Rb2TeBrCl5 (space group Cm, No. 8) | r2SCAN+D3(BJ)-ATM (remark: doubtful: it includes the strain energy of another functional's geometry) | energy of mixing from Rb2TeBr6 and Rb2TeCl6 in the I4/m structure: 3.559 meV/atom
Rb2TeBr5Cl (space group I4, No. 79) | HSE06 (remark: doubtful: it includes the strain energy of another functional's geometry) | energy of mixing from Rb2TeBr6 and Rb2TeCl6 in the I4/m structure: 2.450 meV/atom